V_O–2H complex near the interface of a-HfO2 on a-In2O3, distance from interface 1 into the amorphous HfO2: 2.0 Å by r2SCAN meta-GGA (remark: one site in one model; a lower structure may be missing; the passivant doesn't stay bonded at the defect; binding against interstitial H probably comes from the glass's unlike sites, not an attraction; not checked against measurements) → binding energy of 2 H atoms relative to separate interstitials 5.4 Å into amorphous HfO2 (positive if bound), Fermi level in the middle of the amorphous In2O3 band gap 0.91 eV